Within PBEsol on HSE06 geometries, a vanadium atom occupying a silicon lattice site in β-SiC (3C polytype, charge -1, spin 1, about Td symmetry, nucleus: V with 4 C at 2.02 Å, part of the defect and with the most spin) (remark: transition-metal guests' couplings missed their lab check; not a gapped ground state in this method; the orbital term is left out, and may be large) is found to have a Fermi contact contribution to the ⁵¹V hyperfine coupling of -33.6 MHz and a dipolar ⁵¹V hyperfine coupling T (A∥ = a_iso + 2T) of 0.00 MHz.
Within HSE06 hybrid DFT, interstitial vanadium in zinc-blende SiGe [#216] (an ordered alloy, charge +2, spin 3/2, about Td symmetry, nucleus: V with 4 Si at 2.51 Å and 6 Ge at 2.81 to 2.82 Å, part of the defect and with the most spin) (remark: transition-metal guests' couplings missed their lab check; the orbital term is left out, and may be large) is found to have a Fermi contact contribution to the ⁵¹V hyperfine coupling of -68.8 MHz and a dipolar ⁵¹V hyperfine coupling T (A∥ = a_iso + 2T) of 0.00 MHz.
Vanadium (V, which isn't a vacancy) on Ti's site in anatase TiO2 [I41/amd] (charge +2, spin 1/2, about C1 symmetry, nucleus: V with 6 O at 1.69 to 2.09 Å, part of the defect, 2.09 Å from the atom with the most spin) was studied in r2SCAN on HSE06 geometries (remark: transition-metal guests' couplings missed their lab check; a lower, rearranged state exists), where its Fermi contact contribution to the ⁵¹V hyperfine coupling equals -16.2 MHz and its dipolar ⁵¹V hyperfine coupling T (A∥ = a_iso + 2T) equals 1.46 MHz.
Within PBEsol on HSE06 geometries, a vanadium atom occupying an indium lattice site in c-In2O3 (charge 0, spin 1, on the In site with 6 O at a mean 2.19 Å, about C2 symmetry, nucleus: V with 6 O at 2.02 to 2.15 Å, part of the defect and with the most spin) (remark: transition-metal guests' couplings missed their lab check; the orbital term is left out, and may be large) is found to have a Fermi contact contribution to the ⁵¹V hyperfine coupling of -90.8 MHz and a dipolar ⁵¹V hyperfine coupling T (A∥ = a_iso + 2T) of 19.5 MHz.